| compound | space group | method | Fermi-level DOS projected onto Ti 3d orbitals (per eV per Ti atom) | Fermi-level DOS projected onto As 4s orbitals (per eV per As atom) | Fermi-level DOS projected onto As 4p orbitals (per eV per As atom) | Fermi-level DOS projected onto Se 4p orbitals (per eV per Se atom) |
|---|---|---|---|---|---|---|
| Ti2AsSe6 | C2/m, No. 12 | r2SCAN+rVV10 | 0.28 | 0.18 | 0.039 | 0.29 |